Simulation summary

Formula & Symmetry & Case & Theory & Atomic volume [Å³ per atom] \\
\hline
rock-salt lutetium bismuthide & - & +1.6% uniaxial strain along [111] & MACE-MPA-0 (machine-learned potential) & 30.0 \\
Ag3NbS4 (silver niobium sulfide) & P-43m & - & r²SCAN & 27.6 \\
Y3GeN3O2 & Fmm2 & +1.5% biaxial strain in the (001) plane & GGA-PBEsol & 12.6 \\
La2AlNiO6 & P4/mmm & -0.5% biaxial strain in the (001) plane & GGA-PBEsol & 10.8 \\
MgSnO2 & P3m1 & - & GGA-PBEsol & 14.6 \\
WMoO6 (tungsten molybdenum oxide) & P4/mmm & - & revPBE & 14.1 \\
Co2Ni2GeSi3 & Pm & -1.5% biaxial strain in the (001) plane & GGA-PBE & 12.1 \\
TiCoNi2Al2 intermetallic & Amm2 & +0.8% uniaxial strain along [010] & MACE-MPA-0 (machine-learned potential) & 12.6 \\
Ta3MoO6 (tantalum molybdenum oxide) & R3 & - & GGA-PBEsol & 11.1 \\
CdZn3Te4 & P3m1 & - & GGA-PBE & 30.9 \\
Cs2AgNiF6 & R-3m & - & PBE+U & 17.9 \\
MgAgFeF6 (magnesium silver iron fluoride) & P321 & - & PBE+U & 13.3 \\